DFT results

| compound | symmetry | theory | result |
|---|---|---|---|
| Y4ZnIn | #123 | DFT-r2SCAN | magnitude of e²qQ/h at the In site 145 MHz; highest NQR transition frequency for In 24.2 MHz |
| Pd5InGe | #123 | DFT-r2SCAN | magnitude of e²qQ/h at the Ge site 4.20 MHz; highest NQR transition frequency for Ge 0.700 MHz |